an O vacancy with added 2 H near the interface of amorphous Al2O3 on bixbyite In2O3(001), 0.0 Å into the bixbyite In2O3 from interface 1
functional: TASK
remark: one site in one model; shallow levels aren't counted; the passivant doesn't stay bonded at the defect; a nearby site is lower; a lower state of another sort isn't counted; its depth differs with its charge
most stable charge state for E$_{F}$ at the bixbyite In$_{2}$O$_{3}$ VBM: 4 e
net charge of the most stable defect state when E$_{F}$ coincides with E$_{C}$ of bixbyite In$_{2}$O$_{3}$: 0.00 e